Within DFT-r2SCAN, Mn4Co8Ge3P [Pm-3m] is found to have a site magnetic moment (max.) of 3.66 μ_B, a magnetization of 1.36 T, an unsigned degree of spin polarisation at E_F of 18 % and a min(E_non-FM) − E_FM of 55 meV per magnetic atom. Within r2SCAN+U, Cu3VO5 [P4/nmm] is found to have an atomic volume of 13.2 Å³ per atom.